crystal	symmetry	system	lab value	method	density [g/cm³]	mean distance to the nearest neighbour [Å]	shortest distance from C to its first shell of neighbours [Å]	longest distance from C to its first shell of neighbours [Å]	strain normal to the (001) plane [%]
rock-salt TaC	#225	biaxial ε∥ = +1.6%, (001) plane	unstrained TaC (Fm-3m): density = 14.3 g/cm³ (298 K)	DFT-PBEsol	14.26	2.208	2.208	2.255	-0.528